DFT results

monolayer GeSe (SnS type), at -2% biaxial strain, in a form with the cell's two metals shifted opposite ways, on the polar form's lattice; r2SCAN+rVV10 (remark: not checked against measurements; the gap closes away from the polar form, so it's sensitive to the k-mesh); energy measured from that of the polar phase 221.19 meV per 4-atom cell
N/Ti-terminated TiN(100) with adsorbed Ti(NH)I₄; r2SCAN+rVV10//rev-vdW-DF2 (remark: the same calculation in rev-vdW-DF2 missed its lab check); energy of formation from Ti(s), HI(g), NH₃(g) and H₂(g) -9.01 eV
the (20-25) twin boundary in WC-type MoP; DFT (PBEsol) (remark: not checked against measurements; a lower structure may exist; may depend on the cell's size); grain boundary energy per unit area 1.655 J/m2
gas-phase dissociation CF3SO3H⁻ (in loosely held pieces) → SO2(OH) + CF3⁻, parent molecule: trifluoromethanesulfonic acid; ωB97M-V//ωB97X-D3(BJ) (remark: not checked against measurements); fragmentation energy at 0 K 2.78 eV